First-principles data

Within r²SCAN, As2BIn4PSb2 (No. 8) ((001) biaxial strain, ε = -0.8%) is found to have a lattice constant a of 13.93 Å, a lattice constant b of 4.170 Å, a lattice constant c of 10.35 Å, a density of 5.596 g/cm³, a mean distance to the nearest neighbour of 2.432 Å and a shortest distance from In to its first shell of neighbours of 2.543 Å. Bi6Ga5In (No. 156) ((0001) biaxial strain, ε = -3%) was studied in r²SCAN, where its lattice constant a equals 4.414 Å, its lattice constant c equals 22.65 Å, its density equals 7.461 g/cm³, its mean distance to the nearest neighbour equals 2.733 Å, its shortest distance from Bi to its first shell of neighbours equals 2.720 Å and its longest distance from Bi to its first shell of neighbours equals 2.899 Å. dicopper tin trisulfide (Cu2SnS3) (No. 44) was studied in r²SCAN, where its lattice constant a equals 3.876 Å, its lattice constant b equals 11.49 Å, its lattice constant c equals 5.383 Å, its density equals 4.737 g/cm³, its mean distance to the nearest neighbour equals 2.318 Å and its mean distance from Sn to its 4 nearest neighbours equals 2.463 Å. In experiments on Cu2SnS3 (cubic, F-43m), the density is 4.69 g/cm³ (X-ray density). Within r²SCAN, LiMgBO3 (P-1) is found to have a lattice constant a of 5.052 Å, a lattice constant b of 5.134 Å, a lattice constant c of 5.752 Å, a density of 2.625 g/cm³ and a mean distance to the nearest neighbour of 1.568 Å. Within r²SCAN, BGaNP (No. 156) (at 6 GPa) is found to have a lattice constant a of 3.153 Å, a lattice constant c of 5.308 Å, a density of 4.561 g/cm³, a mean distance to the nearest neighbour of 1.764 Å, a shortest distance from P to its first shell of neighbours of 1.959 Å and a longest distance from P to its first shell of neighbours of 1.959 Å. BeSe (P4/nmm) was studied in r2SCAN+D3(BJ), where its lattice constant a equals 3.626 Å, its lattice constant c equals 5.612 Å, its density equals 3.959 g/cm³ and its mean distance to the nearest neighbour equals 2.252 Å. When BeSe (sphalerite, F-43m) is measured, the density is 4.315 g/cm³. Within HSE06, lithium indium ditelluride (LiInTe2) (No. 164) (uniaxial [11-20] strain of +1.5%) is found to have a lattice constant a of 4.227 Å, a lattice constant c of 6.924 Å, a density of 5.783 g/cm³, a mean distance to the nearest neighbour of 2.970 Å, a shortest distance from Li to its first shell of neighbours of 3.011 Å and a longest distance from Li to its first shell of neighbours of 3.024 Å. When unstrained LiInTe2 (tetragonal, I-42d) is measured, the density is 4.87 g/cm³. Within r2SCAN+D3(BJ), SSeSn2Te2 (No. 156) ((0001) biaxial strain, ε = +1%) is found to have a lattice constant a of 3.979 Å, a lattice constant c of 12.36 Å, a density of 5.917 g/cm³, a mean distance to the nearest neighbour of 2.786 Å, a shortest distance from S to its first shell of neighbours of 2.687 Å and a longest distance from S to its first shell of neighbours of 2.687 Å. Within r2SCAN+rVV10, Ge3Se2Sn3Te4 (No. 8) (at 3 GPa) is found to have a lattice constant a of 21.66 Å, a lattice constant b of 4.174 Å, a lattice constant c of 7.384 Å, a density of 6.540 g/cm³, a mean distance to the nearest neighbour of 2.836 Å and a shortest distance from Ge to its first shell of neighbours of 2.815 Å. Within r²SCAN, Hf2TaNbGe2 (Immm) is found to have a lattice constant a of 3.819 Å, a lattice constant b of 3.882 Å, a lattice constant c of 14.76 Å, a density of 11.78 g/cm³, a mean distance to the nearest neighbour of 2.752 Å and a mean distance from Ge to its 9 nearest neighbours of 2.782 Å. CaSn2Te3 (No. 164) was studied in r²SCAN, where its lattice constant a equals 4.520 Å, its lattice constant c equals 11.13 Å, its density equals 5.566 g/cm³ and its mean distance to the nearest neighbour equals 3.196 Å. Cu2S3Si (No. 44) ((010) biaxial strain, ε = -0.75%) was studied in HSE06, where its lattice constant a equals 3.595 Å, its lattice constant b equals 11.05 Å, its lattice constant c equals 5.325 Å, its density equals 3.945 g/cm³, its mean distance to the nearest neighbour equals 2.180 Å and its shortest distance from Si to its first shell of neighbours equals 2.084 Å. As measured, unstrained Cu2S3Si (wurtzite, P63mc) has a density of 3.81 g/cm³ (high-temperature modification).